{"formula": "In3AlAs4", "sg": "P-43m", "case": "Au on Al's site, an ordered alloy", "xc": "DFT-HSE06", "remark": "a lower state may be missing", "max. stable charge state q [e]": 1}
{"formula": "1L MgCl2 on 1L PtSe2 with parallel alignment and AbC-AbC stacking order", "case": "stacking order: bottom → top, anions: uppercase, in-plane lattices: strained to match", "xc": "optB86b-vdW", "remark": "not checked against measurements", "electrostatic potential jump from the vacuum below to the vacuum above [mV]": 223.7, "wavenumber of the rigid-layer shear mode [cm⁻¹]": 17.6, "rigid-layer breathing mode frequency [cm⁻¹]": 33.0}
{"formula": "reactant complex (RC) for the ligand-exchange reaction Hf(CH3)3Cl + Al(CH3)3 → Hf(CH3)4 + Al(CH3)2Cl in the gas phase", "case": "spin multiplicity 1", "xc": "ωB97X-D3(BJ)", "C–Al Mayer BO (additional inter-reactant bond)": 0.74, "total Hirshfeld charge of the reactant 1 fragment [e]": -0.08}
{"formula": "reaction Ru(CH2CHCH2)2(cod)* → Ru(CH2CHCH2)(CH2CHCH)(cod)* + H* on Ru(0001) precovered with 1.9 CH2CHCH2 per nm²", "case": "1.59 nm² cell, cod: 1,5-cyclooctadiene", "xc": "harmonic transition-state theory on RPBE//rev-vdW-DF2", "remark": "may be too fast, as any rise to the separated fragments isn't counted; the reactant is unbound in this method, so this means little", "log10(kf/s⁻¹) at 200 °C": 9.5, "log10(kf/s⁻¹) at 300 °C": 10.1, "log10(kf/s⁻¹) at 400 °C": 10.5}
{"formula": "reaction Hf(CH3)2Cp2(g) + 1/2 Si2H6(g) → HfSi(s) + 2 CpH(g) + 1/2 C2H4(g) + 1/2 H2(g) + CH4(g)", "xc": "optB88-vdW//rev-vdW-DF2", "remark": "this method missed its lab check, putting depositions too far uphill", "reaction energy (electronic) [eV]": 0.63, "reaction Gibbs energy at 200 °C with all gaseous species at partial pressures of 1 bar [eV]": -0.90, "reaction Gibbs energy at 300 °C with all gaseous species at partial pressures of 1 bar [eV]": -1.23, "reaction Gibbs energy at 400 °C with all gaseous species at partial pressures of 1 bar [eV]": -1.54}
{"formula": "the reaction AlH2* → AlH* + H* on Al/Cu-terminated θ-CuAl2(101)", "xc": "harmonic transition-state theory on r2SCAN+rVV10//rev-vdW-DF2", "remark": "the same calculation in rev-vdW-DF2 missed its lab check on barriers", "log10(kf/s⁻¹) at 200 °C": 11.5, "log10(kf/s⁻¹) at 300 °C": 11.8, "log10(kf/s⁻¹) at 400 °C": 12.0, "log10 of the backward rate constant in site⁻¹ s⁻¹ at 300 °C and unit coverages": 8.8}
{"formula": "adsorbate cyclo[C(CC)CCHCHCH] on a RuAl(110) slab with Al and Ru both in the terminating layer", "xc": "rev-vdW-DF2", "shortest C–Ru bond length between adsorbate and surface [Å]": 1.92, "shortest C–Al bond length between adsorbate and surface [Å]": 2.15, "length of the longest C-C bond within the adsorbed species [Å]": 1.50}
{"formula": "Si2N2O glass", "case": "reaction Si-N + HCl → Si-Cl + H-N of one molecule with one Si-N bond, one scissile bond (1.87 Å) chosen for a low-lying product state, attacked Si centre bound to 1 O and 3 N, leaving-group N bound to 3 Si at 89° and 153° to the scissile bond", "xc": "transition-state theory on r2SCAN+rVV10", "remark": "not checked against measurements; a learned potential made the glass; no tunnelling or back reaction", "lg A at 25 °C (prefactor A in s⁻¹, incl. ZPVE contribution)": 13.8, "decadic logarithm of the rate coefficient in s⁻¹ for a molecule in the site neighbouring the bond at 400 °C": 2.6, "log10 of the number of reactions per bond per second at 400 °C when equilibrated with the gas at 1 bar": -6.3, "lg A at 400 °C (prefactor A in s⁻¹, incl. ZPVE contribution)": 13.1, "decadic logarithm of the rate coefficient in s⁻¹ for a molecule in the site neighbouring the bond at 900 °C": 6.9, "log10 of the number of reactions per bond per second at 900 °C when equilibrated with the gas at 1 bar": -1.3}
{"formula": "monoclinic HfO2", "sg": "P21/c", "case": "In on Hf's site next to Sc on Hf's site, charge -1, spin 1/2, about C1 symmetry, nucleus: Sc with 7 O at 2.09 to 2.26 Å, part of the defect, 2.1 Å from the atom with the most spin", "xc": "PBEsol on HSE06 geometries", "remark": "transition-metal guests' couplings missed their lab check; a lower, rearranged state exists", "isotropic ⁴⁵Sc hyperfine coupling constant A_iso [MHz]": -11.7, "⁴⁵Sc dipolar hyperfine coupling constant T (A∥ = a_iso + 2T) [MHz]": -0.39}
{"formula": "ZnInGaO4", "sg": "R3m", "case": "W on In's site, ordered model, charge +2, 1 unpaired electron", "xc": "DFT-HSE06", "remark": "its small supercell probably lowers the symmetry", "d(W–O) for the 5th nearest O atom [Å]": 2.03, "k_stretch(W–O) for the 5th nearest O [eV/Å²]": 6.0, "d(W–O) for the 6th nearest O atom [Å]": 2.04, "k_stretch(W–O) for the 6th nearest O [eV/Å²]": 5.4}
{"formula": "SiC", "sg": "P63mc", "case": "recoiling C atom, 4H polytype, on one of the polytype's inequivalent sites, bonded to 4 Si, 192-atom cell at 0 K, kicked about 3° off [10-10], 59° from pointing at a bonded neighbour, on a line that passes 0.7 Å from the Si atom 3.5 Å ahead", "xc": "r2SCAN molecular dynamics", "remark": "not checked against measurements", "excess energy of the relaxed damaged cell over the undamaged cell following a recoil of 35.7 eV [eV]": 11.59}
{"formula": "GaAlAs2 (space group P-4m2) in which Si replaces 3.12% of the As atoms (6.8×10²⁰ cm⁻³)", "case": "ordered alloy phase, periodic dopants in the neutral charge state, undoped r2SCAN lattice vectors, spin-orbit effects omitted", "xc": "HSE06 on r2SCAN geometries", "remark": "not checked against measurements", "number of free holes per dopant atom": 1, "calculated EC − EV of the undoped host [eV]": 1.825}
{"formula": "Th diffusion along the Σ3(111)[1-10] symmetric tilt GB in fcc Ir", "xc": "RPBE", "remark": "the same calculation in r2SCAN missed its lab check", "Ea along [1-10], with any defect formation energy included [eV]": 2.57, "Ea along [11-2], with any defect formation energy included [eV]": 2.57, "activation energy difference relative to bulk diffusion, along the easiest direction [eV]": -0.29, "minimum Qgb plus segregation energy, relative to lattice diffusion [eV]": -0.47}
{"formula": "GeSe glass", "case": "reaction Ge-Ge + HF → Ge-F + H-Ge of one molecule with one Ge-Ge bond, at one 2.59 Å bond picked for a low transition state, with the attacked Ge bonded to 2 Se and 1 Ge, and the leaving Ge to 3 Se and 1 Ge at angles of 107°, 116° and 122° to the bond, in the product", "xc": "r2SCAN+rVV10", "remark": "a learned potential made the glass", "d(Ge_attacked–Ge_leaving) [Å]": 4.58, "Ge···F separation of the attacked centre and the guest molecule's F [Å]": 1.83, "separation between the incoming molecule's F and the transferred H [Å]": 2.17, "interatomic distance between the departing Ge and the migrating H [Å]": 1.53}
{"formula": "clean (101)-oriented anatase-type TiO2 surface", "case": "Si atom (bonded to O and 3 C) of intact adsorbed SiMe3(OMe), adsorbate coverage of 0.86 per nm²", "xc": "r2SCAN ΔSCF on r2SCAN+rVV10 geometries", "remark": "not checked against measurements", "core-level Si 2p3/2 binding-energy shift (relative to Si bonded to O and 3 C in gaseous SiMe3(OMe)) [eV]": 0.41, "initial-state part of the Si 2p3/2 shift (relative to Si bonded to O and 3 C in gaseous SiMe3(OMe)) [eV]": 1.49, "final-state (screening) part of the Si 2p3/2 shift (relative to Si bonded to O and 3 C in gaseous SiMe3(OMe)) [eV]": -1.08}
{"formula": "CF2 adsorbed on bare Cu(110)", "case": "coverage 0.93 per nm², intact", "xc": "vdW-DF2", "shortest bond from adsorbate C to surface Cu [Å]": 2.04}